Computed values

formula; space group; case; theory; result
Sc₂GeCl₂; #166; -; HSE06+D3(BJ); computed band gap 0.23 eV
C₁₀H₆Br₂AgI₄N₂; #2; external pressure of 3 GPa; r2SCAN+D3(BJ); "lattice constant a 6.453 Å; lattice constant b 8.394 Å; lattice constant c 8.010 Å; density 3.977 g/cm³; mean distance to the nearest neighbour 1.471 Å; shortest distance from Br to its first shell of neighbours 2.642 Å"
InAl₃AsPSb₂; #24; lattice parameters set to InGa₃AsPSb₂ values; r2SCAN meta-GGA; computed band gap 1.39 eV
Rb2TiCl5; P4/mmm; -; SevenNet-l3i5 (machine-learned potential); lowest optical phonon at the zone centre (negative if imaginary) 36.79 cm⁻¹